First-principles data

Si substituting for Mo at the asymmetric 60° grain boundary (-9 3 4)/(-5 -1 20) in C11b MoSi2, lowest arrangement found, 6.63 antisite atoms per nm² / LAK + Landauer transport (remark: the same calculation in r2SCAN missed its lab check on pure metals' clean boundaries; includes any change in the boundary's own structure; a lower structure may exist; sensitive to the cell, as the crystal has few channels; may not be converged) / ΔRA relative to the clean boundary: 12.3 fΩ m²
interstitial F at the Σ11 (113)[1-10] symmetric tilt grain boundary in fluorite CoSi2, 2.13 solute atoms/nm² / LAK + Landauer transport (remark: the same calculation in r2SCAN missed its lab check on pure metals' clean boundaries; may not be converged) / ΔRA relative to the clean boundary: -0.32 fΩ m² / specific resistance: 1.74 fΩ m² / ⟨R⟩, average electron reflection probability: 58.0 % / specific Landauer conductance (per unit area): 0.3339 ×10¹⁵ S/m²
interstitially C-doped Σ5 (310)[001] symmetric tilt GB in CsCl-type RuAl, 3.55 solute atoms/nm² / PBEsol + Landauer transport (remark: the same calculation in r2SCAN missed its lab check on pure metals' clean boundaries; the solute changed the boundary's structure; may not be converged) / ΔRA relative to the clean boundary: -0.34 fΩ m² / specific resistance: 1.90 fΩ m² / ⟨R⟩, average electron reflection probability: 71.4 % / specific Landauer conductance (per unit area): 0.3756 ×10¹⁵ S/m²
manganese substituted on the Cu sublattice at the symmetric (112)[1-10] tilt grain boundary in θ-CuAl2, 1.21 solute atoms/nm² / PBEsol + Landauer transport (remark: the same calculation in r2SCAN missed its lab check on pure metals' clean boundaries; may include another fault beside the boundary; a lower structure may exist; the functionals differ widely on the added resistance; what a magnetic solute adds depends strongly on the functional; the functionals differ on the solute's moment; may not be converged; its magnetic state is unsure) / ΔRA relative to the clean boundary: 0.256 fΩ m² / specific resistance: 0.772 fΩ m² / ⟨R⟩, average electron reflection probability: 44.2 % / specific Landauer conductance (per unit area): 0.5728 ×10¹⁵ S/m²
interstitial H at the Σ11 (113)[1-10] symmetric tilt grain boundary in L12 Al3Sc, 0.9 solute atoms/nm² / PBEsol + Landauer transport (remark: the same calculation in r2SCAN missed its lab check on pure metals' clean boundaries; may not be converged) / ΔRA relative to the clean boundary: -0.22 fΩ m² / specific resistance: 1.49 fΩ m² / ⟨R⟩, average electron reflection probability: 46.2 % / specific Landauer conductance (per unit area): 0.3094 ×10¹⁵ S/m²
Mn-decorated Σ9 (114)[1-10] symmetric tilt grain boundary in bcc Mo, sitting substitutionally on Mo positions, solute excess counted as 2.37 solute atoms per nm² / LDA + Landauer transport (remark: the same calculation in r2SCAN missed its lab check on pure metals' clean boundaries; what a magnetic solute adds depends strongly on the functional; the functionals differ on the solute's moment; may not be converged; its magnetic state is unsure) / ΔRA relative to the clean boundary: -0.010 fΩ m² / specific resistance: 0.816 fΩ m² / ⟨R⟩, average electron reflection probability: 51.1 % / specific Landauer conductance (per unit area): 0.6269 ×10¹⁵ S/m²
Co at the [1-10]-tilt Σ11 (113) symmetric grain boundary in fcc Rh, sitting substitutionally on Rh positions, solute excess counted as 8.35 solute atoms per nm² / r2SCAN + Landauer transport (remark: this method missed its lab check on pure metals' clean boundaries; what a magnetic solute adds depends strongly on the functional; may not be converged) / ΔRA relative to the clean boundary: 0.228 fΩ m² / specific resistance: 0.422 fΩ m² / ⟨R⟩, average electron reflection probability: 49.8 % / specific Landauer conductance (per unit area): 1.181 ×10¹⁵ S/m²
nitrogen at the symmetric [1-10] tilt boundary Σ3 (112) of fcc copper, interstitially segregated, 6.39 solute atoms per square nanometre / LAK + Landauer transport (remark: the same calculation in r2SCAN missed its lab check on pure metals' clean boundaries; the solute changed the boundary's structure; may not be converged) / ΔRA relative to the clean boundary: 0.713 fΩ m² / specific resistance: 0.822 fΩ m² / ⟨R⟩, average electron reflection probability: 48.1 % / specific Landauer conductance (per unit area): 0.5848 ×10¹⁵ S/m²
(110)-twinned MnP-type NiSi with Ni replaced by Ag at the twin boundary, 1.47 solute atoms/nm² / r2SCAN + Landauer transport (remark: this method missed its lab check on pure metals' clean boundaries; may not be converged) / ΔRA relative to the clean boundary: 0.030 fΩ m² / specific resistance: 1.20 fΩ m² / ⟨R⟩, average electron reflection probability: 42.1 % / specific Landauer conductance (per unit area): 0.3503 ×10¹⁵ S/m²
Si at the (10-13)[1-210] symmetric tilt grain boundary in hcp Ru, sitting substitutionally on Ru positions, solute excess counted as 4.5 solute atoms per nm² / PBEsol + Landauer transport (remark: the same calculation in r2SCAN missed its lab check on pure metals' clean boundaries; may not be converged) / ΔRA relative to the clean boundary: 0.338 fΩ m² / specific resistance: 0.658 fΩ m² / ⟨R⟩, average electron reflection probability: 53.5 % / specific Landauer conductance (per unit area): 0.8137 ×10¹⁵ S/m²
CsCl-type NiAl Σ3 (112)[1-10] symmetric tilt boundary with interstitial C, 2.49 solute atoms/nm² / LAK + Landauer transport (remark: the same calculation in r2SCAN missed its lab check on pure metals' clean boundaries) / ΔRA relative to the clean boundary: 0.215 fΩ m² / specific resistance: 0.520 fΩ m² / ⟨R⟩, average electron reflection probability: 35.2 % / specific Landauer conductance (per unit area): 0.6767 ×10¹⁵ S/m²
oxygen interstitial impurity at the Σ75 asymmetric boundary in bcc tungsten ((3 -4 0)/(2 -11 10), 52.2° misorientation), rank 3 among 117 sites, lowest MLIP energy first, solute density 0.66 nm⁻² / r2SCAN + Landauer transport (remark: this method missed its lab check on pure metals' clean boundaries) / ΔRA relative to the clean boundary: -0.003 fΩ m² / specific resistance: 1.62 fΩ m² / mean electron reflection probability for incidence from the (3 -4 0) grain: 56.8 % / mean electron reflection probability for incidence from the (2 -11 10) grain: 57.2 % / specific Landauer conductance (per unit area): 0.3510 ×10¹⁵ S/m²
Ag substituting for Si at the (011) twin boundary in C54 TiSi2, 3.53 solute atoms per nm², with a the shortest axis and c the longest / PBEsol + Landauer transport (remark: the same calculation in r2SCAN missed its lab check on pure metals' clean boundaries; may not be converged) / ΔRA relative to the clean boundary: 1.04 fΩ m² / specific resistance: 1.82 fΩ m² / ⟨R⟩, average electron reflection probability: 52.7 % / specific Landauer conductance (per unit area): 0.2892 ×10¹⁵ S/m²
N in the Σ = 5 (210) symmetric tilt boundary of fcc Ir, tilt axis [001], interstitially segregated, 1.21 solute atoms per square nanometre / r2SCAN + Landauer transport (remark: this method missed its lab check on pure metals' clean boundaries; may not be converged) / ΔRA relative to the clean boundary: 0.055 fΩ m² / specific resistance: 0.512 fΩ m² / ⟨R⟩, average electron reflection probability: 51.3 % / specific Landauer conductance (per unit area): 1.000 ×10¹⁵ S/m²